Calculated properties

With scalar-relativistic r2SCAN, we obtain for an isolated pair of neutral Tc and Sn atoms (lowest electronic state found, head-on collision, by centre-of-mass energy) (remark: not checked against measurements) a classical turning point at 300 eV of 0.947 angstrom, a classical turning point at 1000 eV of 0.703 angstrom and a classical turning point at 3000 eV of 0.505 angstrom. Calculations on an O atom (bonded to 2 Ga and 1 Zn; 2.59 Å from the defect) at interstitial H (charge -1; as H on metal; nearest metals Ga at 1.6 Å, Ga at 1.9 Å, Ga at 2.6 Å, Zn at 2.7 Å and Zn at 3.2 Å) in Ga-Zn-O in the amorphous phase (Ga:Zn at. ratio 2:1) with r2SCAN (remark: such values missed their lab check; a learned potential made the glass; usually not the lowest form at this charge) yield a C_Q(¹⁷O) of 5.37 MHz and a quadrupole asymmetry parameter η of 0.78. With rev-vdW-DF2//r2SCAN+rVV10, we obtain for the reaction C2H5O* → C2H5* + O* at a full inhibitor layer of ethanol (bound by EtOH → C2H5O* + ½ H2; 4.7 per nm²) on clean copper (111) surface (1.48 nm² supercell) (remark: r2SCAN+rVV10 missed its lab check on layers' densities and losses) an activation energy barrier of 1.71 eV. Calculations on interstitial H near the interface of Si3N4 on the polar faces of Al0.25Ga0.75N (5.0 Å into the amorphous Si3N4 from interface 1, the metal face, (0001), of Al0.25Ga0.75N against Si3N4, bonded to 1 N at charge +1, bonded to 1 Si at charge -1) with r2SCAN (remark: one site in one model; its depth differs with its charge; the same calculation in HSE06 missed its lab check) yield an ε(+1/-1) − E_VBM, Al0.25Ga0.75N of 2.60 eV.